DFT results

monoclinic AlBP<sub>2</sub> in C2/m, #12
functional: PW91
DOS within ~0.4 eV of E<sub>F</sub>: 0.083 states/eV per atom

trigonal MoSi<sub>3</sub>C<sub>4</sub> in P3m1, #156, neutral C monovacancy (site 3 of 4), 32-atom host supercell
functional: GFN1-xTB (tight binding)
DOS within ~0.4 eV of E<sub>F</sub>: 0.466 states/eV per atom

monoclinic MoW<sub>2</sub>Ge<sub>2</sub>Si<sub>4</sub> in Cm, #8
functional: r2SCAN+SOC
DOS within ~0.4 eV of E<sub>F</sub>: 0.135 states/eV per atom

PbSiGe2 in P-4m2, Bi substituting for Si, 1 in 8
functional: DFT-PBE
DOS within ~0.4 eV of E<sub>F</sub>: 0.164 states/eV per atom

tetragonal TcCo in P4/mmm, #123
functional: rSCAN
DOS within ~0.4 eV of E<sub>F</sub>: 1.107 states/eV per atom
unscreened plasma energy averaged over polarisation directions: 7.418 eV
bare in-plane plasma frequency ω<sub>p</sub>,ab: 7.909 eV
Drude plasma frequency for light polarized along c: 6.320 eV
ρ × λ (directional average): 5.019 10⁻¹⁶ Ω m²
ρλ figure of merit for basal-plane transport: 4.584 10⁻¹⁶ Ω m²

trigonal Pt<sub>3</sub>S<sub>2</sub>Se<sub>4</sub> in P3m1, #156, neutral Pt monovacancy (site 3 of 3), 36-atom host supercell
functional: rev-vdW-DF2
DOS within ~0.4 eV of E<sub>F</sub>: 0.361 states/eV per atom

hexagonal SrGa<sub>2</sub> (strontium digallide) in P6/mmm, #191, neutral Sr monovacancy, 24-atom host supercell
functional: DFT-PBEsol
DOS within ~0.4 eV of E<sub>F</sub>: 0.536 states/eV per atom

monoclinic TaTiSi<sub>4</sub> in C2, #5, Ge substitutional on Si (site 1 of 4), 1 out of 20
functional: DFT-r2SCAN
DOS within ~0.4 eV of E<sub>F</sub>: 0.393 states/eV per atom

A15 GaNb<sub>3</sub>
functional: DFT-r2SCAN
DOS within ~0.4 eV of E<sub>F</sub>: 1.210 states/eV per atom

cubic Ga<sub>2</sub>PdLi in Fm-3m, #225
functional: SCAN
DOS within ~0.4 eV of E<sub>F</sub>: 0.218 states/eV per atom

orthorhombic Ti<sub>3</sub>TaSi<sub>4</sub> in Pmmm, #47, Hf substitutional on Ti (site 2 of 3), dopant: Hf, 8.33%
functional: DFT-PBEsol
DOS within ~0.4 eV of E<sub>F</sub>: 0.583 states/eV per atom

rutile chromium dioxide, neutral O monovacancy, 24-atom host supercell
functional: LAK
DOS within ~0.4 eV of E<sub>F</sub>: 0.282 states/eV per atom
spin polarization near E<sub>F</sub>: 100 %
M<sub>tot</sub> per cell: 18 μ_B
largest atomic spin magnetic moment: 2.509 μ_B

Ti2TaNiPd2Ge3 in Amm2
functional: DFT-PBEsol
DOS within ~0.4 eV of E<sub>F</sub>: 0.609 states/eV per atom
mixing enthalpy with respect to Amm2 Ti<sub>2</sub>TaPd<sub>3</sub>Ge<sub>3</sub> and Amm2 Ti<sub>2</sub>TaNi<sub>3</sub>Ge<sub>3</sub>: 2.199 meV per atom

hexagonal Pt<sub>3</sub>NaB in P6/mmm, #191
functional: rSCAN
DOS within ~0.4 eV of E<sub>F</sub>: 0.272 states/eV per atom

trigonal MoTaS<sub>3</sub>Se in P3m1, #156, neutral Mo monovacancy, 24-atom host supercell
functional: DFT-PBEsol
DOS within ~0.4 eV of E<sub>F</sub>: 0.626 states/eV per atom

trigonal AlGa<sub>3</sub>N<sub>3</sub>As in P3m1, #156, C substitutional on N (site 3 of 3), 1 out of 12
functional: DFT (LDA)
remark: doubtful
DOS within ~0.4 eV of E<sub>F</sub>: 0.087 states/eV per atom

orthorhombic TiHfB<sub>4</sub> in Immm, #71
functional: RPBE
DOS within ~0.4 eV of E<sub>F</sub>: 0.121 states/eV per atom

rhombohedral Sn<sub>2</sub>PbAu<sub>2</sub>Mg in R3m, #160, Ge substitutional on Sn (3-fold site), dopant: Ge, 25%
functional: DFT-PBEsol
DOS within ~0.4 eV of E<sub>F</sub>: 0.392 states/eV per atom

WGeSi in Cm, Bi substituting for Si (next to 5 Ge and 5 W), 1 in 12
functional: r2SCAN+rVV10
DOS within ~0.4 eV of E<sub>F</sub>: 0.179 states/eV per atom

orthorhombic MoWS<sub>2</sub>O<sub>2</sub> in Cmmm, #65
functional: DFT-r2SCAN
DOS within ~0.4 eV of E<sub>F</sub>: 0.539 states/eV per atom

orthorhombic MoW in Pmm2, #25, Zr substitutional on W (site 3 of 4), 1 out of 16
functional: DFT-PBEsol
DOS within ~0.4 eV of E<sub>F</sub>: 0.515 states/eV per atom

Cu (copper), neutral O in an interstitial position, 27-atom host supercell
functional: PW91
DOS within ~0.4 eV of E<sub>F</sub>: 0.270 states/eV per atom

tr3-calcium disilicide
functional: DFT-PBEsol
DOS within ~0.4 eV of E<sub>F</sub>: 0.295 states/eV per atom

cubic PbGe in F-43m, #216
functional: DFT-r2SCAN
DOS within ~0.4 eV of E<sub>F</sub>: 0.161 states/eV per atom

tetragonal Ni<sub>2</sub>B (dinickel boride) in I4/mcm, #140, Pt substitutional on Ni, 1 out of 16
functional: optB88-vdW
DOS within ~0.4 eV of E<sub>F</sub>: 0.636 states/eV per atom

orthorhombic W<sub>3</sub>HfO<sub>8</sub> in Pmmm, #47
functional: DFT-PBE
DOS within ~0.4 eV of E<sub>F</sub>: 0.455 states/eV per atom

RuCuAl4 in P4/mmm
functional: DFT-PBEsol
DOS within ~0.4 eV of E<sub>F</sub>: 0.371 states/eV per atom

tetragonal BiThSe in P4/nmm, #129, Y substitutional on Th, 1 out of 8
functional: DFT-PBEsol
remark: doubtful
DOS within ~0.4 eV of E<sub>F</sub>: 0.537 states/eV per atom

TaNbC in P3m1, neutral Nb vacancy, 27-atom cell
functional: DFT-PBEsol
DOS within ~0.4 eV of E<sub>F</sub>: 0.447 states/eV per atom

tetragonal CuZrSiAs in P4/nmm, #129, Ni substitutional on Si, dopant: Ni, 25%
functional: DFT (LDA)
DOS within ~0.4 eV of E<sub>F</sub>: 0.351 states/eV per atom

monoclinic PdRuLa<sub>7</sub>Te<sub>2</sub> in Cm, #8
functional: r2SCAN+rVV10
remark: doubtful: the average over energy may be far from the value at the Fermi level itself, and can even change the other way
DOS within ~0.4 eV of E<sub>F</sub>: 0.920 states/eV per atom

hexagonal MoWB<sub>4</sub> in P-6m2, #187
functional: PW91+SOC
DOS within ~0.4 eV of E<sub>F</sub>: 0.280 states/eV per atom